Calculated properties

r²SCAN-D4//ωB97X-D3(BJ) run on the gas-phase oxidative addition RhCp + CH3OH → RhH(CH3O)Cp (remark: the same calculation in ωB97M-V missed its lab check on activation energies) finished: H(TS) − H(separated reactants) at 298 K on the triplet (S = 1) surface = -17.9 kJ/mol
ωB97M-V//ωB97X-D3(BJ) run on gas-phase reaction CoCp2 + SiH(NH2)3 → CoHCp + Si(NH2)3(cyclo[CHCHCHCHCH]), second reactant: a molecular model of a hydride on nitride; surface modeled: silicon nitride (remark: not checked against measurements; the saddle lies below the separated products; another of the model's groups binds in the highest saddle, which may lie too low) finished: enthalpy of activation at 298 K (doublet pathway, from separated reactants) = 111.5 kJ/mol